Computed values

Calculations on Ba2GaGeN (P21/m) with r²SCAN+rVV10 yield a mean on-site interatomic force constant (IFC) for Ba of 70 N/m, a mean on-site interatomic force constant (IFC) for Ga of 164 N/m, a mean on-site interatomic force constant (IFC) for Ge of 90 N/m and a mean on-site interatomic force constant (IFC) for N of 118 N/m. Calculations on LiHoGe (P-62m) with HSE yield an intrinsic carrier concentration at 300 K of 4e+19 per cm³, an intrinsic carrier concentration at 600 K of 6.7e+19 per cm³ and an intrinsic carrier concentration at 900 K of 1.1e+20 per cm³. With r²SCAN, we obtain for K2S2O7 (potassium disulfate) (C2/c) an E_form of -1.8 eV atom⁻¹. As measured, it has a formation enthalpy of -475.4 kcal/mol. Calculations on AgIn3As2S2 (P-4m2) (at 600 K) with r²SCAN+rVV10 yield a median speed of heat-carrying phonons along the highest-κ direction of 1.3 km s⁻¹ and a median phonon lifetime (heat-carrying modes, κ_max direction) of 2.7 ps.